First-principles data

amorphous multicomponent oxide with In, Ga and Zn cations in a mole ratio of 2:1:2, O atom (bonded to 1 Ga and 2 Zn; to 1 Ga and 3 Zn without the defect; 3.24 Å from the defect) at interstitial H (charge -1; as H on metal; nearest metals Zn at 1.6 Å, In at 2.1 Å, Zn at 2.5 Å, Ga at 2.5 Å and Zn at 3.2 Å) / HSE06 on r²SCAN geometries (remark: such values missed their lab check; a learned potential made the glass; usually not the lowest form at this charge; includes a lasting rearrangement of the glass) / C_Q (e²qQ/h) of ¹⁷O 4.26 MHz
a-InGaZnO4, O atom (bonded to 2 In, 1 Ga and 1 Zn at 1.84 to 2.41 Å), pristine, quenched model 3 / r²SCAN (remark: such values missed their lab check; a learned potential made the glass) / C_Q (e²qQ/h) of ¹⁷O -3.37 MHz / asymmetry ηQ of the quadrupole coupling tensor 0.33